Simulation summary

GeSe, sheet | PBE | average in-plane Young's modulus of the sheet: 30.17 N/m
MoSe2, free-standing 2D crystal | PBEsol | average in-plane Young's modulus of the sheet: 110.5 N/m
SnS2, free-standing 2D crystal | PBEsol+D3 | average in-plane Young's modulus of the sheet: 73.49 N/m
MoS2, sheet | SevenNet-0 (machine-learned potential) | average in-plane Young's modulus of the sheet: 82.98 N/m
PbSe, free-standing 2D crystal | CHGNet 0.3.0 (machine-learned potential) | average in-plane Young's modulus of the sheet: 12.74 N/m
WS2, free-standing 2D crystal | r²SCAN | average in-plane Young's modulus of the sheet: 148.1 N/m
C, free-standing 2D crystal | PBEsol | average in-plane Young's modulus of the sheet: 345.0 N/m
GeBi2Te4, sheet | PBEsol | average in-plane Young's modulus of the sheet: 81.50 N/m
Bi2Te3, free-standing 2D crystal | LDA | average in-plane Young's modulus of the sheet: 55.22 N/m
GaTe, free-standing 2D crystal | r²SCAN | average in-plane Young's modulus of the sheet: 64.24 N/m
ZrS2, free-standing 2D crystal | PBE | average in-plane Young's modulus of the sheet: 72.57 N/m
ZnO, free-standing 2D crystal | PET-OMat-S (machine-learned potential) | average in-plane Young's modulus of the sheet: 59.24 N/m
GaInS2, free-standing 2D crystal | LDA | average in-plane Young's modulus of the sheet: 70.96 N/m
CdBr2, free-standing 2D crystal | PBEsol | average in-plane Young's modulus of the sheet: 25.20 N/m
NbS2, sheet | PET-OMat-S (machine-learned potential) | average in-plane Young's modulus of the sheet: 72.78 N/m
BiLiCl4, free-standing 2D crystal | PBEsol | average in-plane Young's modulus of the sheet: 17.94 N/m
GeSb2Te4, free-standing 2D crystal | PET-OMat-S (machine-learned potential) | average in-plane Young's modulus of the sheet: 55.09 N/m
Sb, free-standing 2D crystal | PET-OMat-S (machine-learned potential) | average in-plane Young's modulus of the sheet: 27.65 N/m
TiSe2, sheet | PET-OMAD-S (machine-learned potential) | average in-plane Young's modulus of the sheet: 53.59 N/m
NaSbBr4, free-standing 2D crystal | PBEsol | average in-plane Young's modulus of the sheet: 14.38 N/m
GeI2, free-standing 2D crystal | r²SCAN | average in-plane Young's modulus of the sheet: 25.47 N/m
InSe, free-standing 2D crystal | PBE | average in-plane Young's modulus of the sheet: 47.15 N/m
CoBr2, free-standing 2D crystal | r²SCAN | average in-plane Young's modulus of the sheet: 36.75 N/m | highest spin magnetic moment among all atomic sites: 2.591 μB
Re2SSe3, free-standing 2D crystal | CHGNet 0.3.0 (machine-learned potential) (remark: doubtful: the cells may differ in a second way, such as a distortion that only some of them made, so their differences needn't come from the stated change) | average in-plane Young's modulus of the sheet: 21.07 N/m
TaTe2, free-standing 2D crystal | PET-OMat-S (machine-learned potential) | average in-plane Young's modulus of the sheet: 39.96 N/m
BiSbSe3, sheet | PET-OMat-S (machine-learned potential) | average in-plane Young's modulus of the sheet: 49.41 N/m
GeSSe, free-standing 2D crystal | PBEsol (remark: doubtful) | average in-plane Young's modulus of the sheet: 22.53 N/m
WTe2, free-standing 2D crystal | PBE | average in-plane Young's modulus of the sheet: 85.92 N/m
MoSSe, free-standing 2D crystal | MACE-MPA-0 (machine-learned potential) | average in-plane Young's modulus of the sheet: 86.99 N/m
Bi2SeTe2, free-standing 2D crystal | PBEsol | average in-plane Young's modulus of the sheet: 53.73 N/m
SnSe, free-standing 2D crystal | LDA | average in-plane Young's modulus of the sheet: 40.77 N/m
Bi2STe2, free-standing 2D crystal | PBE | average in-plane Young's modulus of the sheet: 50.67 N/m